* S diffusion along the Σ3 (112)[1-10] symmetric tilt grain boundary in fcc Ir: DFT-r2SCAN (remark: this method missed its lab check) segregation energy from its most stable site in bulk Ir (negative if bound) -1.16 eV
* F diffusion along the coherent interface of Ir(111) with Ru(0001), commensurate 1:1 supercell, rotated 0°, with Ru strained 0.5%/0.5%: DFT-r2SCAN (remark: this method missed its lab check; an idealized interface) segregation energy from its most stable site in bulk Ir (negative if bound) -0.42 eV